First-principles data

r²SCAN+rVV10 run on TlTe2 [I4/mmm, No. 139] finished: calculated density = 6.99 g/cm^3, formation energy ΔE_cp relative to the most competing phases = 64 meV per atom, cohesive energy per atom = 2.58 eV per atom, electronic density of states at the Fermi level N(E_F) = 0.32 per eV per atom
r²SCAN+rVV10 run on LiSrBiTe [I4/mmm] finished: lowest plasma energy ħω_p over all polarisations = 0.11 eV, solar-weighted absorptance of a planar surface = 46 %, −ε′/ε″ (633 nm) = 0.00, reflectivity at 633 nm = 59 %
DFT-PBEsol run on NaAu4Zn2 [I4/mmm, No. 139] finished: lowest principal resistivity ρ_min at room temperature (phonon scattering only) = 5.98 μΩ cm, resistivity anisotropy ρ_max/ρ_min = 1.37, ρ_ph(77 K) from Ziman's resistivity formula = 1.51 μΩ cm, phonon-limited TCR at room temperature = 0.34 % per K, τ_Drude(300 K) = 18.5 fs, plasma frequency (PBEsol) = 6.02 eV
r²SCAN+rVV10 run on CaTaN2 [R-3m, No. 166] finished: calculated density = 8.67 g/cm^3, formation energy ΔE_cp relative to the most competing phases = -12 meV per atom, cohesive energy per atom = 6.54 eV per atom, electronic density of states at the Fermi level N(E_F) = 0.30 per eV per atom
r²SCAN, for the best-conducting or the mean polarisation run on Na5Pt3B [P-62m, No. 189] finished: photon energy at which the interband ε_2 reaches 1 for the best-conducting or the mean polarization = 0.34 eV, ħω_p of the lowest plasmon (most conductive polarisation or polarisation average) = 1.35 eV
DFT-r2SCAN run on Mn8Be3B6 [Cmmm] finished: mean atomic volume = 9 Å^3/atom
DFT-r2SCAN run on CaHF (calcium hydride fluoride) [F-43m, No. 216] (remark: without LO-TO splitting) finished: highest optical phonon frequency at Γ = 922 cm⁻¹
r²SCAN+rVV10 run on Rb2ZnTe4 [Cmcm, No. 63] finished: calculated density = 4.95 g/cm^3, cohesive energy per atom = 2.62 eV per atom